DFT results

Crystal & Space group & System & Theory & net magnetization [Bohr magnetons per atom] \\
\hline
Al1 Cu1 Mo1 Ni1 & F-43m, no. 216 & - & DFT (LDA) & 0.0 \\
rutile VO2 & P42/mnm & on the lattice of CrO2 & PBEsol+U & 0.3 \\